{"formula": "GaTe2O4F3", "sg": "Pc", "xc": "HSE06+D3", "net magnetization [μB per atom]": 0.0}
{"formula": "Sb2SiSe7", "sg": "P1, #1", "xc": "r2SCAN+rVV10", "E_exf [meV/Å²]": 16.9}
{"formula": "SiP2O7", "sg": "C2/c, #15", "xc": "HSE", "calculated band gap [eV]": 8.0}
{"formula": "FeCuO2", "sg": "P4_12_12, #92", "case": "(210)-oriented surface", "xc": "r2SCAN+U", "surface energy [J m⁻²]": 0.9}
{"formula": "InPt4Te7", "sg": "P-3m1, #164", "case": "no spin", "xc": "r2SCAN+rVV10", "volume [Å^3/atom]": 25}
{"formula": "rutile-like MnC4N6", "xc": "r2SCAN, by a search for non-collinear orders", "total magnetic moment allowing for noncollinear order [μB per formula unit]": 0.00}
{"formula": "WLaSr3N5", "sg": "P2_1/c, #14", "xc": "r²SCAN", "volume [Å^3/atom]": 18}
{"formula": "MnCuSn", "sg": "F-43m", "xc": "r²SCAN", "formation enthalpy [eV per atom]": -0.1}
{"formula": "GaZnAsPo", "sg": "P3m1, #156", "xc": "r²SCAN", "theoretical density [g/cc]": 6.46, "ΔE vs. competing phases [meV/atom]": 90, "cohesive energy of the solid [eV per atom]": 2.63, "Fermi-level density of states [per eV per atom]": 0.02}
{"formula": "Hf2Te5", "sg": "P-3m1, #164", "xc": "r2SCAN+rVV10", "calculated band gap [eV]": 0.0}
{"formula": "CaC2", "sg": "P4_2/mnm, #136", "case": "(100)-oriented surface", "xc": "r²SCAN", "work function Φ [eV]": 2.9}
{"formula": "Co2Sb2O5", "sg": "Pnnm, #58", "xc": "r2SCAN+U+rVV10", "formation enthalpy [eV per atom]": -1.3}
{"formula": "Al2Zn2HgNb2Si2", "sg": "Cmcm, #63", "xc": "r²SCAN", "formation enthalpy [eV per atom]": -0.3}
{"formula": "Cu2GaAlS4", "sg": "I-42m", "xc": "HSE", "calculated band gap [eV]": 2.2}
{"formula": "MoSn2O7", "sg": "P-1, #2", "xc": "r2SCAN+rVV10", "net magnetization [μB per atom]": 0.0}
{"formula": "MnPdTeO6", "sg": "P312", "xc": "r2SCAN+U", "formation enthalpy [eV per atom]": -1.2}